- ordered Hf0.5Zr0.5O2 in Pc, monoclinic, titanium-for-hafnium substitution neighboring a scandium-for-hafnium substitution, polar orthorhombic phase, Hf and Zr in alternate (001) planes, charge 0, spin 1/2, about C1 symmetry, nucleus: Zr with 7 O at 2.02 to 2.29 Å, 2.28 Å from the atom with the most spin: PBEsol on HSE06 geometries (remark: hardly checked against measurements for such a metal; a lower, rearranged state exists; the isotropic part lacks core polarization) anisotropic component (A∥ − A_iso)/2 of the ⁹¹Zr hyperfine tensor -0.57 MHz